DFT results

r2SCAN+U run on VO2(B) (C2/m) finished: density = 4.03 g/cm³, energy above competing phases = 8 meV/atom, states at Fermi level = 0.25 per eV per atom; vs expt.: density 4.05 g/cm³ (VO2(B))
DFT-r2SCAN run on Dy4Zr3SnO14 (R-3m) finished: density = 7.34 g/cm³, energy above competing phases = 45 meV/atom
DFT-r2SCAN run on Ta3Tc (P4/mmm) finished: shear modulus = 105 GPa, Young's modulus = 274 GPa
an optimally tuned hybrid (PBE-based, with a spin-orbit correction) run on BaSrZr2O6 (P4/mmm) finished: computed excess of the least direct gap over the band gap, by the optimally tuned hybrid = 0.30 eV
the study of doping limits (r2SCAN+rVV10, against HSE06's band edges) run on Al2(CN2)3 (R-3c) finished: n-type doping limit below the conduction-band bottom = 0.47 eV, p-type doping limit above the valence-band top = 1.01 eV
DFT-PBEsol run on Zr2IrAl3 (P6_3/mmc) finished: shear modulus = 90 GPa, Young's modulus = 225 GPa
DFT-r2SCAN run on Pd6SnSb (P4/mmm), interstitial B finished: binding energy of one added B atom = -0.39 eV, volume that one added B atom takes up = 19.4 Å³, change of the cell's net moment with one B atom added = 0.00 μB
r2SCAN+U run on Bi2MgMnO6 (P2_1/c) finished: bulk modulus = 118 GPa